Computed values

| Crystal | Symmetry | Case | Method | Remark | Result |
|---|---|---|---|---|---|
| ZrNb4N5 | R-3m | at 6 GPa | DFT-LDA | - | density of states within about 0.2 eV of the Fermi level 0.414 states/eV per atom |
| FeCoPtNi | Pmmm | +1.6% biaxial strain in the (010) plane, other dimensions held | DFT (PBEsol) | - | density of states within about 0.2 eV of the Fermi level 0.747 states/eV per atom; mean Fermi velocity 3.569 10⁵ m/s; spin polarisation near the Fermi level -46.91 %; largest spin moment on one atom 2.887 μB; mean in-plane stress, positive in tension 7.476 GPa |
| ordered Hf0.5Ti0.5Si | Cmmm | at 20 GPa | r2SCAN meta-GGA | - | density of states within about 0.2 eV of the Fermi level 0.412 states/eV per atom |
| NbTaCN | P3m1 | +2.4% biaxial strain in the (0001) plane, other dimensions held | optB88-vdW | - | density of states within about 0.2 eV of the Fermi level 0.671 states/eV per atom |
| Sn4Ni3Au | P2/m | - | RPBE | - | density of states within about 0.2 eV of the Fermi level 0.552 states/eV per atom |
| BiCuO2 | P4mm | - | PBE+U | - | density of states within about 0.2 eV of the Fermi level 0.156 states/eV per atom; mean Fermi velocity 5.262 10⁵ m/s |
| Pb2CGe | P-4m2 | - | PBEsol+SOC | - | density of states within about 0.2 eV of the Fermi level 0.288 states/eV per atom |
| Ti5C2N3 | I4/mmm | - | DFT (PBE) | - | density of states within about 0.2 eV of the Fermi level 0.353 states/eV per atom |
| Ni2ReSn | Fm-3m | on the lattice of Ni2MnSn | DFT (PBEsol) | - | density of states within about 0.2 eV of the Fermi level 1.158 states/eV per atom; mean Fermi velocity 2.172 10⁵ m/s; spin polarisation near the Fermi level -13.13 %; elastic constant C11 229.3 GPa; elastic constant C12 262.0 GPa; elastic constant C44 97.94 GPa |
| TaVO4 | I-4m2 | -3% biaxial strain in the (110) plane, other dimensions held | DFT (PBEsol) | - | density of states within about 0.2 eV of the Fermi level 0.500 states/eV per atom; spin polarisation near the Fermi level 90.39 %; largest spin moment on one atom 1.690 μB; energy relative to the unstrained cell 27.00 meV/atom; mean in-plane stress, positive in tension -11.70 GPa |
| Ge3Si2C | P3m1 | - | DFT (PBEsol) | - | density of states within about 0.2 eV of the Fermi level 0.084 states/eV per atom |
| Cu3Al | P63/mmc | - | DFT-LDA | - | density of states within about 0.2 eV of the Fermi level 0.297 states/eV per atom |
| In2AuSb2 | Aea2 | - | r2SCAN meta-GGA | doubtful | density of states within about 0.2 eV of the Fermi level 0.412 states/eV per atom |
| AlNbAs2Cl2 | P2/m | - | DFT-LDA | - | density of states within about 0.2 eV of the Fermi level 0.410 states/eV per atom |
| YPt2Pb2 | I4/mmm | - | AM05 | - | density of states within about 0.2 eV of the Fermi level 0.591 states/eV per atom |
| NbZr2N3 | P-3m1 | - | DFT (PBE) | - | density of states within about 0.2 eV of the Fermi level 0.368 states/eV per atom |